DFT results

We ran LAK ΔSCF on r2SCAN geometries on a Hf atom (bonded to 6 O at 1.96 to 2.23 Å; 3.0 Å into the monoclinic HfO2(010) from the electrode's outer plane) in a stack of monoclinic HfO2(010) between TiN(001) electrodes with 7.5 more O per nm² (remark: atoms' shifts narrowly missed their lab check; one small model of the interface; the oxide's binding energies are probably too high) and found that its EB^F(Hf 4f, solid) − EB^V(Hf 4f, HfF4 gas) is -8.76 eV.